| formula | symmetry | functional | N(E_F) [per eV per atom] |
|---|---|---|---|
| HfTiPdAg | No. 99 | r²SCAN | 0.50 |
| Sc2Mg2CuAgAu2 | No. 115 | r²SCAN | 0.52 |